Compound & Space group & Case & Theory & Remark & Calculated maximum bandgap in the neighbourhood of the Fermi energy [eV] \\
\hline
caesium peroxide & Cmce & point defect P$_{O}$, substituted fraction x = 1/16 & LDA & doubtful & 0.848 \\